Computed values

Formula  Symmetry  System  Theory  Remark  Result
HfMoZr$_{4}$N$_{6}$  Pm  -  HISS+SOC  -  D(E) averaged from about 0.4 eV below to about 0.4 eV above E$_{F}$ 0.251 states/eV per atom
V$_{2}$Re$_{2}$C$_{3}$  C2/m  -  r2SCAN meta-GGA  -  average volume per atom 10.2 Å³ per atom
CoNi$_{2}$Ge  P4/mmm  -  HSE06 hybrid DFT  -  net magnetization 0.44 Bohr magnetons per atom
V$_{3}$Cr$_{2}$  R$\bar{3}$m  on the lattice of V3Mo2  GGA-PBEsol  -  D(E) averaged from about 0.2 eV below to about 0.2 eV above E$_{F}$ 1.211 states/eV per atom
Mg$_{3}$Sn$_{4}$GeO$_{8}$  Pm  at 6 GPa  r²SCAN+rVV10  -  average volume per atom 13.8 Å³ per atom
inverse Heusler Ti2FeGa  F-43m  -  vdW-DF-C09  -  D(E) averaged from about 0.2 eV below to about 0.2 eV above E$_{F}$ 1.662 states/eV per atom; mean Fermi velocity ⟨v$_{F}$⟩ 1.524 10⁵ m/s
C$_{4}$H$_{6}$Cl$_{10}$Sn$_{4}$  P$\bar{1}$  -  rVV10  -  bulk elastic modulus 13 GPa
Ba$_{2}$ScBiSn$_{2}$O$_{9}$  Cmmm  -  DFT-LDA  -  electron band mass 0.58 m_e
GaBr2  Cm  on the lattice of GaI2  mTASK  -  theoretical energy gap 4.97 eV
As$_{3}$SeS$_{2}$Cl$_{3}$  P1  P1 order with 40% unlike pairs  rVV10  -  formation energy from the elements -0.43 eV atom⁻¹
Mo$_{5}$W$_{4}$Al  P4/mmm  -  HSE06 hybrid DFT  without LO-TO splitting  highest optical phonon frequency at Γ 317 1/cm
SrIrIn  Pnma  -  GGA-PBEsol  without LO-TO splitting  highest optical phonon frequency at Γ 161 1/cm